Simulation summary

Within r2SCAN+rVV10, SrIn$_2$Bi$_2$ [Cmcm, #63] is found to have a real dielectric function ε$_1$(633 nm) of 0.19 and an imaginary part of the dielectric function at 633 nm of 24.
Nb$_4$GeB$_2$P [P-6m2, #187] was studied in DFT (r2SCAN), where its real dielectric function ε$_1$(633 nm) equals 7.3 and its imaginary part of the dielectric function at 633 nm equals 23.
Within DFT (r2SCAN), BaNiPtIn$_2$ [P4/nmm, #129] is found to have a real dielectric function ε$_1$(633 nm) of -9.5 and an imaginary part of the dielectric function at 633 nm of 15.
MoNiPt [Imm2, #44] was studied in DFT (r2SCAN), where its real dielectric function ε$_1$(633 nm) equals 2.7 and its imaginary part of the dielectric function at 633 nm equals 36.